Simulation summary

crystal; case; method; remark; net growth per cycle (GPC) of Ru at 300 °C [atoms/nm²]
thermal ALD of Ru on Ru(0001) from Ru(CH2CHCHCH2)(PhEt), then H2; doses: 10 Pa for 2 s then 100 Pa for 10 s, with 5 s purges, PhEt: ethylbenzene; a mean-field microkinetic model on r²SCAN+rVV10//rev-vdW-DF2 (worse than guessing on published processes); "this model missed its lab check; the precursor already loosens a ligand as it lands; the model has no sink for the precursor's carbon, so any that stays limits growth; self-limited growth, with solid C favoured"; 0.51